[HSE] PdNi4 (I4/m), (110) surface, 4.0 Å film: magnetic moment per atom = 0.81 Bohr magnetons per atom
[PET-OMat-S (machine-learned potential)] Li6Ac2As3P (Cm): bulk modulus = 49 GPa
[r²SCAN] MoCu5 (P4/mmm), Cu-site Au (AuCu) (site 2 of 3), 1-in-45 replacement: a-axis lattice constant = 2.564 Å, unit-cell edge length c = 11.21 Å, ⟨d_NN⟩ (dopant site, 12-fold coordination) = 2.607 Å, volume change per atom = 1.016 %
[r²SCAN] TiHf2NbC4(11-20) surface (R3m), 8.0 Å slab: near-Fermi-level density of states (DOS, window half-width ≈ 0.2 eV) = 0.285 states/eV per atom
[GGA-PBEsol] SrRu2O6 (P-31m), Ru-site Re (ReRu), 1-in-6 replacement (remark: doubtful: the cells may be in different spin or electronic states, so their differences needn't come from the stated change): ΔE_sub = -2.69 eV
[r²SCAN] HfSnPtS6, Pt-site Sb (SbPt) in a sheet, 1-in-4 replacement: electron work function = 5.80 eV
[r2SCAN+SOC] Ru3Ga2Al(100) surface (Cmmm), 6.3 Å slab: calculated band gap E_g = 0.00 eV
[r2SCAN+D3(BJ)-ATM] AgInGeS4 (I-4), S-site Se (SeS), 1-in-20 replacement (remark: doubtful: it includes the strain energy of another functional's geometry): ΔE_sub = 0.26 eV